First-principles data

- HfIrScZn (F-43m, #216): r2SCAN C_abs/V of a small sphere in water (400–700 nm) 15 μm²/μm³, C_abs/V of a small sphere in water (700–1350 nm) 6.0 μm²/μm³
- Co3Fe (Immm, #71): r2SCAN C_abs/V of a small sphere in water (400–700 nm) 15 μm²/μm³, C_abs/V of a small sphere in water (700–1350 nm) 5.6 μm²/μm³
- Cu2Pt7 (P-31m, #162): r2SCAN C_abs/V of a small sphere in water (400–700 nm) 13 μm²/μm³, C_abs/V of a small sphere in water (700–1350 nm) 2.4 μm²/μm³
- Ni3Sc4 (C2/m, #12): r2SCAN C_abs/V of a small sphere in water (400–700 nm) 17 μm²/μm³, C_abs/V of a small sphere in water (700–1350 nm) 6.8 μm²/μm³
- Ca4Zn3Sn (R-3m): r2SCAN C_abs/V of a small sphere in water (400–700 nm) 27 μm²/μm³, C_abs/V of a small sphere in water (700–1350 nm) 8.1 μm²/μm³
- Au4Ba2InSn3 (P-4m2, #115): r2SCAN C_abs/V of a small sphere in water (400–700 nm) 21 μm²/μm³, C_abs/V of a small sphere in water (700–1350 nm) 6.6 μm²/μm³
- Ge2PdRh3 (Pmc2_1, #26): r2SCAN C_abs/V of a small sphere in water (400–700 nm) 16 μm²/μm³, C_abs/V of a small sphere in water (700–1350 nm) 4.4 μm²/μm³
- YIrGa3 (Pm-3m): r2SCAN C_abs/V of a small sphere in water (400–700 nm) 12 μm²/μm³, C_abs/V of a small sphere in water (700–1350 nm) 5.9 μm²/μm³